Computed values

compound & symmetry & method & modulus of rigidity (Hill average) [GPa] & VRH Young's modulus [GPa] & elastic constant C11 [GPa] & elastic constant C12 [GPa] & elastic constant C13 [GPa] & elastic constant C33 [GPa] \\
\hline
La2CoSn & R3m & PET-OMat-S (machine-learned potential) & 15.43 & 39.51 & 67.06 & 44.03 & 17.56 & 26.10 \\